At the r²SCAN-D4//ωB97X-D3(BJ) level, the gas-phase dissociative ionization e⁻ + IrCp(vtms)(CO) → IrCp(vtms) + CO⁺ + 2 e⁻ (vtms: vinyltrimethylsilane) (remark: not checked against measurements) shows a thermochemical threshold energy at 0 K of 16.37 eV.